DFT results

* a 5-atom Pd cluster on Ta(110), lowest flat-lying form: r2SCAN+rVV10 shortest intracluster Pd–Pd distance 2.83 Å, shortest distance to a surface Ta atom 2.57 Å, total Bader charge of the cluster -3.54 e, Hirshfeld-partitioned net spin moment on the supported cluster 0.0 μ_B, E_adh, frozen free-cluster reference (positive = bound) 23.44 eV
* Pd_6 cluster on the clean α-Al₂O₃(0001) surface, most stable horizontal arrangement: r2SCAN+rVV10 (remark: the flat form isn't level) shortest intracluster Pd–Pd distance 2.51 Å, shortest distance to a surface O atom 2.23 Å, total Bader charge of the cluster -0.40 e, Hirshfeld-partitioned net spin moment on the supported cluster 1.9 μ_B, E_adh, frozen free-cluster reference (positive = bound) 6.26 eV
* supported Pd_6 cluster on bare TiN(100), most stable horizontal arrangement: r2SCAN+rVV10 shortest intracluster Pd–Pd distance 2.68 Å, shortest distance to a surface N atom 2.10 Å, total Bader charge of the cluster -1.56 e, Hirshfeld-partitioned net spin moment on the supported cluster 0.0 μ_B, E_adh, frozen free-cluster reference (positive = bound) 11.43 eV